Simulation summary

* pristine GaAs(110), etch step *Ga + *AsH2 + HCl(g) → *Ga-Cl + AsH3(g) (HCl turning AsH2 into AsH3; once the site has reacted with 2 HCl), 1.35 nm² cell: r²SCAN+rVV10 Ga-Cl distance at the transition state (a bond that the reaction forms) 2.41 Å, As-H distance at the transition state (a bond that the reaction forms) 1.81 Å, scissile Cl–H bond length in the transition structure 1.59 Å, As-Ga distance at the TS (shorter of the two bonds cleaved) 2.69 Å, As-Ga bond length at the saddle point, longer of two broken bonds 2.78 Å, lower limit for the imaginary reaction-coordinate frequency of the activated complex 447 cm⁻¹